substrate-free ZrO2 film 16 cation layers thick, cut parallel to the (110) plane of the monoclinic P21/c crystal, before adsorption / r2SCAN+rVV10 (remark: not checked against measurements) / layer-averaged bond length for cation layer 7 (layer 1 outermost, both faces averaged): 2.143 Å / layer-averaged bond length for cation layer 8 (layer 1 outermost, both faces averaged): 2.143 Å
cubic HfO2 (111) slab model (space group P-43m, 5 cation layers, no substrate), with 2 NH in place of 2 O per face in a 44 Å² surface unit cell / one-shot HSE06 on r2SCAN+rVV10 orbitals and geometries (remark: not checked against measurements; the film left that phase as it relaxed, and what it became depends on the search; the bare film was held to its symmetry) / reaction energy ΔE per replacement of O with NH on the pristine film, consuming NH3 and releasing H2O (negative if favourable): 0.745 eV
interstitial O2 in a-InGaZnO with In:Ga:Zn = 4:2:3, site bordering a void, geometry at charge 0: spin-triplet O2, both O atoms without metal bonds / DFT-HSE06 (remark: a learned potential made the glass; not checked against measurements, and a related check on crystals missed; one site in one model) / effective electron correlation energy (U): 0.55 eV
InGaZnO4 [P2/m], Co on Ga's site, with its cations ordered, net spin 3 μB at charge +1 and 4 μB at charge 0 / HSE06 + one-dimensional multiphonon theory (remark: the spin is unsure; from an extrapolated curve; other routes probably dominate; such values missed their lab check badly, and real capture can be far faster) / direct NMP hole capture cross section, 300 K, charge state 0: 1.5e-17 cm² / direct NMP hole capture cross section, 150 K, charge state 0: 1.5e-17 cm² / direct NMP hole capture cross section, 450 K, charge state 0: 1.5e-17 cm² / C_p (300 K, direct multiphonon capture, defect charge q = 0 before capture): 1.2e-10 cm³/s / local Arrhenius activation energy of the cross-section for capturing a hole at charge 0, near 300 K: 0.00 eV
Ir_i in amorphous Si3N4, charge state q = -1, electron chemical potential at midgap, average over the cells' most stable sites / DD-PBE0 on r2SCAN geometries (remark: not checked against measurements; a learned potential made the glass; the guest binds to a flaw of the glass in some cells; the glass settled further in some cells) / insertion energy relative to an isolated Ir atom: -4.75 eV
interstitial N at the metastable form of the coincidence interface of IrAl(110) with O-terminated α-quartz SiO2(0001), most stable interstitial site, one solute atom per 1.27 nm², matched at 10:6 surface cells, rotated by 0°, SiO2 strained by 1.4% and -0.6% / DFT-r2SCAN (remark: not checked against measurements; an idealized interface, with no sites tried inside the SiO2; the partner has distorted; the clean interface may be only metastable; the host has moments that may be an artifact) / energy change on segregation from an interstitial site in bulk IrAl (negative if energetically favourable): -3.74 eV
otherwise H-terminated Al0.25Ga0.75N(0001), reaction CH3* + H* → CH4(g) (recombinative desorption) at two neighbouring top atoms (Ga-CH3 and Ga-H), θ(H) = 3/4, in-plane cell area 1.04 nm² / r2SCAN+rVV10 (remark: one random arrangement of the alloy) / Bader partial charge of the reacting hydrogen atom at the transition state: 0.09 e / Bader partial charge of the reacting carbon atom at the transition state: -0.43 e
hexagonal HfBeSi [P63/mmc, No. 194], r2SCAN lattice parameters and atomic positions / HSE06 + Boltzmann transport with a constant relaxation time (remark: the same calculation in r2SCAN missed its lab check on Hall coefficients for a constant mean free path; a component's sign depends on the scattering that is assumed) / weak-field ordinary Hall coefficient at 295 K with the magnetic field along the a axis: -7.56 ×10⁻¹⁰ m³/C / initial slope dρ_H/dB of the ordinary Hall resistivity at 295 K for B ∥ c (negative if electron-like): -39.2 ×10⁻¹⁰ m³/C / ordinary ⟨R_H⟩ (295 K, B → 0, orientation average): -18.1 ×10⁻¹⁰ m³/C
rocksalt-structured SrO/BaO superlattice with (110) interfaces, 1/1 cation-plane stacking, stress-free, P4mm, pseudocubic a ≤ b / DFT-PBEsol (remark: the same calculation in PBEsol on the r2SCAN+rVV10 structure missed its lab check) / ion-clamped dielectric constant in the a direction: 4.13 / ε_∞ along b: 4.13 / ε_∞ along c: 4.10
reaction SiCH3* + H* → CH4* + Si* on Si-terminated tetragonal MoSi2(112) precovered with 14.5 O per nm², cell cross-section 1.24 nm^2 / RPBE//rev-vdW-DF2 (remark: not checked against measurements; the surface itself rearranges; the layer rearranges into a higher form than its reference, and a lower one may exist; the layer has a lower arrangement that the search missed; may include a further rebuilding of the surface; the products may have a lower form, or attract) / energy of reaction with all species adsorbed separately: 0.62 eV
initially bare wurtzite ZnO(10-10), after adsorbing 4.5 HF per nm², removal of one surface atom as ZnF2(g), 1.34 nm² cell / r2SCAN+rVV10 (remark: not checked against measurements; a rebuilt layer, which a real surface needn't reach; an upper bound) / removal energy at the easiest site found, with any ligands taken from the surface: 4.76 eV
gas-phase dissociation InMe2(OAc) → InMe2 + OAc / PBE0-D3(BJ)//ωB97X-D3(BJ) (remark: not checked against measurements) / dissociation energy at 0 K: 4.34 eV
Ge(100)-(2×1):H,OH (one of each per dimer, OH at the same end of every dimer in a row), band of the rock of CH3 bonded to Si (mixed with the antisymmetric Si-C stretch of CH3 bonded to Si; the 2nd highest in wavenumber of 3 such; 2 modes per cell) at the reacting site after the step O-H* + SiMe3(NMe2) → O-SiMe3* + HNMe2, supercell cross-section 1.3 nm² / r2SCAN+rVV10 (remark: the product may have lower forms) / portion of the band attributable to the stated motion: 62 %
amorphous In-Ga oxide (In:Ga = 3:1), nearest metal to an H on metal at an O vacancy holding one H (charge +1) / LAK ΔSCF on r2SCAN geometries (remark: not checked against measurements; a learned potential made the glass; without the cell's charged background, about 0.2 eV higher per unit of positive charge; some sites include a lasting rearrangement of the glass) / In 3d ⟨ΔE_b⟩ over 5 In sites (zero at the mean In binding energy of the film without defects): 0.26 eV / minimum In 3d core-level shift (CLS) across 5 In sites, referenced to the mean In binding energy in the defect-free film: 0.14 eV / ΔBE(In 3d) relative to the In mean in the defect-free film (max of 5 In sites): 0.42 eV
Si in place of one Rh atom 0.8 Å below the Si-terminated MnP-type RhSi(011) surface, c > a > b cell setting / RPBE on rescaled rev-vdW-DF2 geometries (remark: the same calculation in rev-vdW-DF2 missed its lab check on pure metals; metastable, as a structure with a displaced host atom lies lower) / substitution energy of Si for Rh relative to bulk Si and bulk Rh: 2.00 eV
amorphous MoO3 slab with a surface OH density of 4.1 per nm², modeling the native oxide on molybdenum, reaction O-H* + MoO2Cl2 → O-MoO2Cl* + HCl at a full inhibitor layer of butylphosphonic acid (bound by BuPO3H2 + OH* → PC4H10O3* + H2O; 3.4 per nm²), less one molecule per cell,, simulation cell cross-section 1.46 nm² / rev-vdW-DF2//r2SCAN+rVV10 (remark: not checked against measurements; from a constrained structure, not a true saddle; one patch of a glass that a learned potential made; the products lie above the transition state; the reference layer relaxed to a lower form) / transition-state level, with the zero of energy at the separated reactants: 0.09 eV / change in transition-state energy on inhibition, inhibited minus uninhibited, most favourable site on each surface: -0.07 eV
cubic RuAl [Pm-3m, No. 221], F at a vacancy trap on the Ru sublattice, F with 2 Al and 2 Ru neighbors, including Ru vacancy formation, chemical potentials from gaseous F2 for F and the pure element for Ru / r2SCAN+rVV10 on rescaled r2SCAN geometries (remark: not checked against measurements) / E_sol (no ZPE): -0.33 eV / solution energy including r2SCAN zero-point energy: -0.32 eV
Al in place of one Ir atom 2.3 Å below the Al/Ir-terminated IrAl(110) surface / r2SCAN+rVV10 on rescaled rev-vdW-DF2 geometries (remark: the same calculation in rev-vdW-DF2 missed its lab check on pure metals) / substitution energy of Al for Ir relative to bulk Al and bulk Ir: 1.22 eV / segregation energy E_seg with respect to the same type of site at a depth of 4.4 Å (negative if this site is favoured): -0.76 eV
tetragonal Au2Be [I4/mmm, No. 139], r2SCAN lattice parameters and atomic positions / r2SCAN+SOC + Boltzmann transport with a constant mean free path (remark: the same calculation in r2SCAN missed its lab check; the mean Hall coefficient's sign depends on the scattering that is assumed) / weak-field ordinary Hall coefficient at 295 K with the magnetic field along the a axis: -0.590 ×10⁻¹⁰ m³/C / initial slope dρ_H/dB of the ordinary Hall resistivity at 295 K for B ∥ c (negative if electron-like): -0.240 ×10⁻¹⁰ m³/C / ordinary ⟨R_H⟩ (295 K, B → 0, orientation average): -0.474 ×10⁻¹⁰ m³/C
gas-phase reaction Sn(NH2)2 → Sn(NH2) + NH2 / PBE0-D3(BJ) (remark: not checked against measurements) / ΔH_diss(298 K) of the bond: 307.7 kJ/mol / ΔS(298 K, 1 bar) for the reaction: 145 J/(mol K)
2L α-In2Se3 (tetrahedral sides inward, AcBbA/BcCaB → AcBbA/CaAbC sliding), 0.5 GPa out-of-plane compression, bottom-to-top site notation, anions capitalized / rev-vdW-DF2 (remark: not checked against measurements; a layer's own planes slip at some shifts, so it may keep its form only by symmetry; sensitive to the choice of valence shells) / ideal interlayer shear strength: 405 MPa
gaseous CoBr(CO)2⁻, doublet, anion of: bromodicarbonylcobalt / ωB97X-D3(BJ) / d(Co–Br): 2.351 Å / Co–C interatomic distance (central atom to ligand): 1.763 Å / Br-Co-C bond angle (min.): 131 degrees / maximum Br-Co-C angle: 132 degrees / C–Co–C angle: 97 degrees
surface step Al(Me-amd)(CH3)* → Al(CH3)* + Me-amd* on the Al/Co-terminated CoAl(110) surface, Me-amd: N,N'-dimethylacetamidinate / harmonic transition-state theory on rev-vdW-DF2 (remark: this method missed its lab check on barriers) / log₁₀ of the forward rate constant k_f (s⁻¹) at 200 °C: 9.7 / log₁₀ of the forward rate constant k_f (s⁻¹) at 300 °C: 10.0 / log₁₀ of the forward rate constant k_f (s⁻¹) at 400 °C: 10.2 / log10 of the reverse rate constant in s⁻¹ at 300 °C, per site at unit coverages: 8.1
S vacancy filled by N2 in a freestanding 2H-WS2 monolayer / r2SCAN+rVV10 (remark: the same atoms are lower as another defect; such values missed their lab check) / donor level (+/0) above E_v: -0.01 eV / donor level (+/0) below E_c: 1.98 eV / ε(+1/0) vs. vacuum: -5.96 eV / acceptor level (0/-) above E_v: 2.10 eV / acceptor level (0/-) below E_c: -0.13 eV / ε(0/-1) vs. vacuum: -3.85 eV
reaction Mo(NH3)(Cp)* → Mo(Cp)* + NH3* on Mo/N-terminated β-Mo2N(001) / rev-vdW-DF2 (remark: this method puts whole depositions too far uphill; the program warned about an electronic state) / energy of reaction with all species adsorbed separately: -0.63 eV
Ni3Si [Pm-3m], interstitial O / RPBE + defect scattering theory (remark: not checked against measurements) / Δρ_0/c in the dilute limit: 51.2 μΩ cm per at.%
H:Si0.5Ge0.5(100)-(2×1) with both atoms of every dimer singly H-terminated, F atom (in F4S, which has no bond to the surface; bonded to S; F-S 1.56 Å; one of 2 alike) of reacted SF6 (split into F4S (with no bond to the surface) and 2 × F (on Si)), 0.82 nm⁻² coverage / HSE06 ΔSCF on r2SCAN+rVV10 geometries (remark: not checked against measurements; one random arrangement of the alloy; other products may be lower; less sure, as electrons probably drifted into a level that the hole pulls down; a charge-transfer final state, so the main line may lie higher) / F 1s core-electron binding energy shift (ΔCEBE) relative to F bound to S in an isolated SF6 molecule: -2.02 eV
regular O atom near the a-HfO2/a-In2O3 interface, 1.7 Å into the amorphous HfO2 from interface 2, total charge +1, reaction: O-H → H on another O, sought towards the channel's middle / DFT-HSE06 (remark: one path at one site in one model; not checked against measurements) / forward reaction barrier: 0.12 eV
alpha-GeTe [R3m, No. 160], silicon interstitial defect / G0W0@r2SCAN + r2SCAN+rVV10 relaxation energies (remark: a lower state may be missing; spin-orbit coupling matters here, and is left out; a charge may not be stable; the guest may have taken a host atom's site; not converged with the cell's size; not checked against measurements) / double donor level (2+/+) above E_v: 0.32 eV
O-doped InP (F-43m, 3.1×10²⁰ cm⁻³, 1.56% of P sites substituted), periodically arranged neutral impurities, cell dimensions from r2SCAN+rVV10 for the undoped crystal, no spin-orbit interaction / DFT-r2SCAN (remark: not checked against measurements; its carriers are neither clearly free nor bound; the conduction band edge is ill-defined) / doping-induced shift of the lowest level of the split conduction band edge: -0.608 eV / CB-edge spectral weight in the lowest split level: 38 % / ΔE of the second-lowest split CBM level (doped minus undoped): 0.251 eV / spectral weight of the second-lowest sublevel of the split CBM: 59 %
gas-phase ion-pair formation e⁻ + acac → CH3CCHC(O)CH3⁺ + O⁻ + e⁻, parent molecule: the neutral radical of the acetylacetonato ligand / CCSD(T)//ωB97X-D3(BJ) (remark: not checked against measurements) / 0 K thermochemical limit for the reaction: 11.51 eV
adsorbed CH3C on the Hf/N-terminated (100) surface of HfN, cell cross-section 1.03 nm^2 / rev-vdW-DF2 (remark: the program warned about an electronic state) / electron work function at a surface coverage of 9.7 nm⁻²: 3.23 eV / Bader net charge per adsorbed species (mean) at 9.7/nm²: -0.46 e